DFT results

Within DFT-r2SCAN, an O atom (bonded to 3 In and 1 Ga at 1.94 to 2.49 Å) in a-InGaZnO (In:Ga:Zn = 2:1:2) (defect-free quenched configuration #2) (remark: such values missed their lab check; a learned potential made the glass) is found to have a quadrupole coupling C_Q of ¹⁷O of 2.74 MHz and a field-gradient asymmetry η of 0.54.

An O atom (bonded to 2 In and 2 Zn; 3.12 Å from the defect) at interstitial H (charge +1; as a hydroxyl; nearest metals In at 2.5 Å, In at 2.7 Å, Zn at 2.8 Å, In at 2.9 Å and In at 3.0 Å) in amorphous In-Ga-Zn oxide (In:Ga:Zn = 5:1:3) was studied in DFT-r2SCAN (remark: not checked against measurements; a learned potential made the glass; without the cell's charged background, about 0.2 eV higher per unit of positive charge; with the core hole its sign may differ), where its initial-state O 1s binding-energy shift (relative to its element's mean in the defect-free film) equals 0.40 eV and its initial-state O 1s binding-energy shift (relative to the same atom without the defect) equals 0.15 eV.

Within LDA on r²SCAN+rVV10 geometries, a free-standing (011) slab of monoclinic (P21/c) HfO2 with 8 cation layers (each surface carrying 2 added H2O per 37 Å²) (remark: the same calculation in r2SCAN+rVV10 missed its lab check) is found to have a surface energy (mean of both faces, relative to the crystal and free H2O at 0 K) of 0.08 J/m2 and an energy change from the bare film (per H2O taken up, negative if favorable) of -2.042 eV.

Within B2GP-PLYP-D3(BJ)//ωB97X-D3(BJ), the gas-phase dissociative ionization e⁻ + Mo(tBu)Cl5 → MoCl5 + tBu⁺ + 2 e⁻ (remark: not checked against measurements; the neutral has a lower form) is found to have a thermochemical threshold energy at 0 K of 7.21 eV.

the Si-terminated HfSi(210) slab with SiHN(CH3)2 adsorbed (bulk axes b < c < a) was studied in rev-vdW-DF2, where its shortest bond from adsorbate N to surface Hf equals 2.31 Å, its shortest bond from adsorbate Si to surface Si equals 2.44 Å, its shortest bond from adsorbate Si to surface Hf equals 2.66 Å, its C-N bond length within the adsorbate equals 1.48 Å, its N-Si bond length within the adsorbate equals 1.88 Å and its Si-H bond length within the adsorbate equals 1.51 Å.

The reaction Si-O + HF → Si-F + H-O of one molecule with one Si-O bond in amorphous SiO2 of low density (at one 1.62 Å bond picked for a low transition state, with the attacked Si bonded to 4 O, and the leaving O to 2 Si at an angle of 129° to the bond) was studied in r²SCAN on r²SCAN+rVV10 geometries (remark: not checked against measurements; the glass is a bond-switching model), where its energy of the molecule beside the bond before it reacts (relative to the free gas and the empty glass) equals -0.27 eV.

Within optB88-vdW//r²SCAN+rVV10, the reaction [C4H9O3P]H* + Ru(EtCp)2 → [C4H9O3P]Ru(EtCp)* + EtCpH (Ru(EtCp)2 = bis(ethylcyclopentadienyl)ruthenium) at a full inhibitor layer of butylphosphonic acid (bound by BuPO3H2 + OH* → PC4H10O3* + H2O; 5.6 per nm²), less one molecule per cell, on Cu2O(100) with 5.6 bridging OH per nm² (a model of copper's native oxide) (1.43 nm² cell) (remark: not checked against measurements; from a constrained structure, not a true saddle; the reference layer relaxed to a lower form) is found to have a transition-state energy (relative to the separated reactants) of 4.34 eV and an activation barrier (from the adsorbed state) of 5.32 eV.

Within HISS, interstitial H near the interface of SiO2 on Si0.75Ge0.25(001) strained to Si (1.9 Å into the amorphous SiO2 from interface 2, bonded to 1 O at charge +1, bonded to 1 Si at charge -1, Fermi level at the VBM of Si0.75Ge0.25, against H2 molecules) (remark: one site in one model; not checked against measurements) is found to have a formation energy (charge +1) of 0.63 eV.

Within r²SCAN+rVV10, interfacial N in the Ru(0001)/two-layer graphene coincidence supercell (most stable interstitial site, one solute atom per 0.82 nm², matched at 13:16 surface cells, rotated by 13.9°, graphene strained by -1% and -1%) (remark: not checked against measurements; an idealized interface, with no sites tried inside the graphene) is found to have a segregation energy from an interstitial site in bulk Ru (negative if bound) of -1.83 eV.

An O atom (bonded to 1 Ga and 2 Zn at 1.85 to 2.01 Å) in low-density a-InGaZnO4 model with ρ = 4.75 g·cm⁻³ (defect-free quenched configuration #8) was studied in HSE06 on r²SCAN geometries (remark: such values missed their lab check; a learned potential made the glass), where its quadrupole coupling C_Q of ¹⁷O equals 5.17 MHz.

rhombohedral SnP3 (tin triphosphide) (R-3m) (DFT-r2SCAN optimised crystal structure) was studied in PBEsol + Boltzmann transport with a constant mean free path (remark: not checked against measurements), where its transverse orbital magnetoresistance Δρ/ρ (averaged over three axes, with field times mean free path at 100 T nm) equals 0.61 %, its transverse orbital magnetoresistance Δρ/ρ (averaged over three axes, with field times mean free path at 1000 T nm) equals 24 %, its longitudinal orbital magnetoresistance Δρ/ρ (averaged over three axes, with field times mean free path at 100 T nm) equals 0.34 % and its longitudinal orbital magnetoresistance Δρ/ρ (averaged over three axes, with field times mean free path at 1000 T nm) equals 15 %.

Ordered Ge-for-Si substitution (1 per 32 Si sites) in Si (silicon) (Fd-3m) (I-43m Si31Ge cell, zero net charge, (111)[11-2] shear deformation with all other strains free to relax) was studied in DFT-r2SCAN, where its volume change (at 35% shear strain) equals -4.6 %, its volume change (at 38.5% shear strain) equals -5.6 % and its volume change (at 42% shear strain) equals -6.5 %.

A surface Ta atom (bonded to H and 5 N; 0.6 Å below the adsorbate-free surface's top heavy atom; one of 4 alike) beside reacted SiH4 (split into SiH2 (on N and Ta) and 2 × H (on Ta)) on distorted, bare (100) slab of cubic TaN (at a coverage of 0.65/nm²) was studied in RPBE ΔSCF on r²SCAN+rVV10 geometries (remark: its lab check passed, but had no case like this; the thin slab distorts; the surface is metastable, as it has a lower form; the slab is probably too thin, so it may be 0.4 eV off; its calibration, in a metal, may not carry over; other products may be lower), where its core-level Ta 4f7/2 binding energy (from the Fermi level, calibrated to one measured line) equals 23.55 eV.

Within B2GP-PLYP-D3(BJ)//ωB97X-D3(BJ), Cl atom loss from gaseous BClI to form BI (remark: not checked against measurements) is found to have a bond dissociation energy at 0 K of 3.79 eV.

Within r²SCAN+rVV10//rev-vdW-DF2, atomic H adsorbed on Al-terminated θ-CuAl2(001) precovered with 9.6 Cl per nm² (simulation cell of 1.46 nm² in the surface plane) (remark: the same calculation in rev-vdW-DF2 missed its lab check on clean surfaces; the surface itself rearranges; the layer has a lower arrangement that the search missed; may include a further rebuilding of the surface) is found to have a formation energy (against H2(g)) of -0.25 eV and a change in adsorption energy from the clean surface (positive if weaker) of -0.18 eV.

Within r²SCAN-D4//ωB97X-D3(BJ), the gas-phase dissociative electron attachment e⁻ + nOctSH → CH3CH2CH2CH2CH2CH2CH2CH2 + SH⁻ (parent molecule: 1-octanethiol) (remark: not checked against measurements) is found to have a thermochemical threshold energy at 0 K of 0.71 eV.